DFT results

compound & case & functional & remark & energy of the final state relative to the neutral passivated site alone and a hole at the valence edge of Si [eV] \\
\hline
Si4O5N2 on Si(001) & Si dangling bond (backed by three Si, a model of the Pb1 centre) near the interface, 1.0 Å into the Si from interface 2, total charge +1, reaction: Si-H → bare Si + H in a nearby bond & r2SCAN meta-GGA & one path at one site in one model; the products have a lower arrangement; the same calculation in HSE06 missed its lab check & 1.99 \\